Computed values

- molybdenum monocarbide (space group No. 187), silicon diffusion via vacancies, Mo sublattice, paired with V_Mo, rich limits at the elemental references or the onset of spontaneous vacancy formation, other compounds not considered: optB86b-vdW on r2SCAN geometries (remark: the same calculation in r2SCAN missed its lab check; diffusion in real samples may be far faster) activation energy of diffusion with equilibrium vacancies (Mo-rich) 8.23 eV, activation energy of diffusion with equilibrium vacancies (C-rich) 7.78 eV
- baddeleyite-type hafnia, N_{O}-Ti_{Hf} associate, charge 0, spin 1/2, on the O site with 3 Hf at a mean 2.08 Å, about C1 symmetry, nucleus: O with 1 Ti at 1.87 Å and 2 Hf at 2.12 to 2.19 Å, 2.65 Å from the atom with the most spin: DFT-HSE06 (remark: this charge is never the stable one) principal ¹⁷O hyperfine value (smallest in size) -3.88 MHz, principal ¹⁷O hyperfine value (middle in size) -4.53 MHz, principal ¹⁷O hyperfine value (largest in size) -32.8 MHz, core-polarization part of the isotropic ¹⁷O hyperfine coupling 8.10 MHz
- amorphous oxide with a metal composition of In:Ga:Zn = 3:2:1, In atom (bonded to 5 O at 2.08 to 2.27 Å), undefected host, quenched structure no. 5: DFT-r2SCAN (remark: such values missed their lab check, which had only other elements; a learned potential made the glass) quadrupole coupling C_Q of ¹¹⁵In 286 MHz, field-gradient asymmetry η 0.55
- the reactant complex of the gas-phase oxidative addition Rh(hfac)(CO) + CH3OH → RhH(CH3O)(hfac)(CO), singlet; hfac: hexafluoroacetylacetonate: ωB97M-V//ωB97X-D3(BJ) (remark: not checked against measurements) enthalpy at 298 K relative to the separated reactants -120.9 kJ/mol
- the reaction CH3NC* → CH2NC* + H* on Si/Ti-terminated C54-TiSi2(131) (axes a < b < c): rev-vdW-DF2 (remark: not checked against measurements) reaction energy (each species adsorbed separately) 0.50 eV
- decomposition of surface-bound RuO₄ to surface-bound RuO₃ and O on Ru(0001) with 5.9 coadsorbed CO per nm², in-plane cell area 1.02 nm²: harmonic transition-state theory on optB88-vdW//rev-vdW-DF2 (remark: the same calculation in rev-vdW-DF2 missed its lab check on clean surfaces' barriers; an adsorbed state may be short-lived; it may split as it lands; may be too fast, as any rise to the separated fragments isn't counted) log10 of the forward rate constant in s⁻¹ (200 °C) 12.6, log10 of the forward rate constant in s⁻¹ (300 °C) 12.7, log10 of the forward rate constant in s⁻¹ (400 °C) 12.7
- polar orthorhombic (Pca21) Hf0.5Zr0.5O2 with Ce on 12.5% of the cation sites, (111) film at -2% biaxial strain, one quasi-random Hf14Zr14Ce4O64 cell, lowest unconstrained path found for polarization reversal in 32 formula units: r2SCAN+rVV10 (remark: not checked against measurements) switching barrier 17.4 meV per formula unit
- MnCl2(10-14), reaction Mn* + Cl* + HBr(g) → MnBr* + HCl(g) at a top Mn atom (originally bonded to 5 Cl), 1.58 nm² cell: HSE06-D3(BJ)//r2SCAN+rVV10 (remark: not checked against measurements) reaction energy of the ligand's uptake -0.17 eV
- diamond-cubic Si (Fd-3m) with 3.12% of its atoms replaced by S (1.5×10²¹ cm⁻³), neutral dopants in a periodic supercell, undoped r2SCAN lattice parameters, without SOC: DFT-r2SCAN (remark: not checked against measurements; its carriers are neither clearly free nor bound) shift of the valence band edge on doping (aligned at the host's cores) -0.188 eV, spectral weight kept by the valence band edge 91 %, share of the valence band edge on S 3.1 %
- α-cristobalite SiO₂(101) with a single-silanol density of 4.9 nm⁻², reaction O-H* + SiH3Cl → O-SiH3* + HCl (first ligand exchange), in-plane supercell area of 1.63 nm²: transition-state theory on RPBE//r2SCAN+rVV10 (remark: r2SCAN+rVV10 missed its lab check on barriers) log10 of the rate of crossing the barrier in s⁻¹ (from the gas at 1 Torr, per free site, 100 °C) -14.2, log10 of the rate of crossing the barrier in s⁻¹ (from the gas at 1 Torr, per free site, 200 °C) -10.9, log10 of the rate of crossing the barrier in s⁻¹ (from the gas at 1 Torr, per free site, 300 °C) -8.8, log10 of the rate of crossing the barrier in s⁻¹ (from the gas at 1 Torr, per free site, 400 °C) -7.3
- polar orthorhombic (Pca21) Hf0.5Zr0.5O2 with Ca on 6.25% of the cation sites and compensating vacancies on 3.12% of the O sites, (001) film at +2% biaxial strain, one quasi-random Hf15Zr15Ca2O62 cell, uniform polarization reversal with the polar and spacer layers swapping roles: r2SCAN+rVV10 (remark: not checked against measurements) switching barrier 33.0 meV per formula unit, energy of the reversed state relative to the start, with the dopants left in place 29.4 meV per formula unit, spontaneous polarization (half the charge switched along c) 38.5 μC/cm²
- rhombohedral Sb2Te3 (space group R-3m), Ag on Sb's site, with the pure elements as reservoirs: r2SCAN+rVV10 with HSE06 band edges (remark: an unsure finite-size correction; not checked against measurements) formation energy with Fermi level in mid gap -0.08 eV, most stable charge with Fermi level in mid gap -2 e
- (0001)-oriented wurtzite Al₀.₆₇Sc₀.₃₃N between short-circuited titanium-terminated TiN(111) electrodes, 8 cation layers, zigzag-chain ordered alloy, rock-salt TiN lattice-matched to the film, abrupt monodomain, interfacial electrode metal plane at the top interface substituted by Ta, polarization directed toward the top interface: RPBE on r2SCAN+rVV10 geometries (remark: not checked against measurements; the electrode is strained by up to 5.6%) out-of-plane electric field in the film (negative if it opposes the polarization) 4.8 MV/cm
- hafnon (hafnium orthosilicate), F_{O}-Hᵢ associate, charge -1, spin 1/2, about C1 symmetry, nucleus: Si with 4 O at 1.62 to 1.63 Å, 2.98 Å from the atom with the most spin: DD-PBE0 on HSE06 geometries (remark: this charge is never the stable one; the isotropic part lacks core polarization) isotropic ²⁹Si hyperfine coupling a -8.26 MHz, axial ²⁹Si hyperfine coupling b (A∥ = a + 2b) -0.37 MHz
- amorphous InGaZnO4 with 6.9 OH per nm², Hf atom (bonded to 4 N, and to O of the surface) of intact adsorbed Hf(NEtMe)4, coverage 0.43 per nm²: PBEsol ΔSCF on r2SCAN+rVV10 geometries (remark: its lab check passed, but had no case like this; one small patch, and a learned potential made the glass; the surface is metastable, as it has a lower form; its calibration, in a metal, may not carry over; at best metastable, as a reacted form is lower; less sure for a transition metal in a compound) core-level Hf 4f7/2 binding energy (from the vacuum level of the adsorbate-free surface, calibrated to one measured line) 19.85 eV
- gas-phase ligand exchange MoO2(acac)2 + SiH(CH3)3 → MoH(O)2(acac) + Si(CH3)3(OC(CH3)(CHC(CH3)(O))), acac: acetylacetonate: r2SCAN-D4//ωB97X-D3(BJ) (remark: not checked against measurements) reaction enthalpy at 298 K 81.4 kJ/mol
- bixbyite In2O3 (space group Ia-3), N on O's site next to a vacancy of In, charge 0, spin 1, on the In site with 6 O at a mean 2.19 Å, about C1 symmetry, nucleus: In with 6 O at 2.12 to 2.22 Å, 4.91 Å from the atom with the most spin: r2SCAN on HSE06 geometries quadrupole coupling eQVzz/h of ¹¹⁵In -103 MHz, net spin on the atom (in its Voronoi cell) 0.002 electrons
- intermediate formed when CuI undergoes gas-phase ligand exchange with BCl₃ to yield CuCl and BCl₂I, singlet spin state, old bonds retained alongside the new: ωB97X-D3(BJ) Cu-I distance (bond that the reaction breaks) 2.46 Å, Cu-I Mayer bond order (bond that the reaction breaks) 0.70, B-Cl distance (bond that the reaction breaks) 1.93 Å, B-Cl Mayer bond order (bond that the reaction breaks) 0.86, Cu-Cl distance (bond that the reaction forms) 2.27 Å, Cu-Cl Mayer bond order (bond that the reaction forms) 0.49
- amorphous Ga-Zn-O with Ga:Zn = 1:2, O atom (bonded to 4 Zn; 3.77 Å from the defect) at interstitial H (charge -1; as a hydroxyl; nearest metals Ga at 2.5 Å, Zn at 2.6 Å, Ga at 2.7 Å, Zn at 2.7 Å and Zn at 2.7 Å): HSE06 on r2SCAN geometries (remark: such values missed their lab check; a learned potential made the glass; metals trap two of the electrons, and in HSE06 such forms are almost never as stable as charge +1) quadrupole coupling C_Q of ¹⁷O 1.75 MHz
- fluorinated β-Ga₂O₃(010) with 2.9 terminal and 8.7 bridging F per nm², etch step HCl(g) → Cl (on 1 Ga) + H (on 1 O) (HCl splitting its H-Cl bond, starting over Ga and O), simulation cell of 1.37 nm²: HSE06-D3(BJ)//r2SCAN+rVV10 (remark: not checked against measurements; the surface is metastable, as it has a lower form) activation barrier (from the adsorbed state) 0.52 eV, transition-state energy (relative to the separated reactants) -0.10 eV, reverse barrier 0.54 eV
- wet-etch step in which H₃PO₄ in water breaks the Y-O bond of the Y₂O₃ cluster model Y(OH)F(H₂O)-OY(OH)₂(H₂O), explicit solvation by 3 further H2O, 1 mol dm⁻³ etchant, mechanism in which the metal first coordinates the new ligand: PBE0-D3(BJ)/SMD//B3LYP-D4 (remark: this method missed its lab check; the change with temperature is unreliable; the vibrations don't confirm a saddle; the metal has fewer neighbors than in many solids, so may react far more easily than its film; the metal may hold too few waters; ωB97M-V's barriers on metals are below measured ones; forms with a further bridge, which can be much lower, were left out) log10 of the Eyring rate per bond in s⁻¹ (80 °C, 1 mol/L of etchant) 6.8, log10 of the Eyring rate per bond in s⁻¹ (160 °C, 1 mol/L of etchant) 7.7
- RuSi (space group Pm-3m), Sb migration by the interstitial mechanism: optB86b-vdW on r2SCAN geometries (remark: not checked against measurements) migration barrier (in all three dimensions) 2.31 eV, solution energy at the highest saddle (against bulk Sb) 10.80 eV
- O vacancy with Mg in place of Hf beside it near the interface of amorphous HfO2 on amorphous In2O3, a-In₂O₃ side of interface 1, d = 0.6 Å: DFT-r2SCAN (remark: one site in one model; a lower state of another sort isn't counted; a lower structure may be missing; not checked against measurements) passivation reaction energy (negative if exothermic) exchanging atoms with hcp Mg and hcp Hf (Fermi level at mid-gap of amorphous In2O3) 5.39 eV
- a single Ga adatom on W(100): r2SCAN+rVV10 (remark: the slab's magnetism may be an artefact) distance to the nearest W atom (at its lowest site) 2.63 Å, height above the clean surface's outermost atom (at its lowest site) 1.31 Å, Bader charge (at its lowest site) -0.40 e, magnitude of its Hirshfeld spin moment (at its lowest site) 0.00 μB